First-principles data

formula; symmetry; system; functional; ionization potential (IP) [eV]
MgHg2Te3; Cc; (010) surface, ending in MgHgTe2 over Hg2Te2, from the bulk band edges; r2SCAN+rVV10; 5.32
C28H24CoN4O10 (1 0 1) surface; No. 2; top layer H, then H2O (out of H3O), H2O (out of H2ON), CON (out of C2ON), C, CH (out of CH2O) and C, from the bulk band edges; r2SCAN+rVV10; 5.11